PBE+D3(BJ) gives Mo₂WNbS₈ (No. 187) (remark: doubtful: the cell and its end members may not have kept one structure) a mixing energy relative to WMoS₄ and NbMoS₄ in the P6̄m2 structure of 3.659 meV per atom.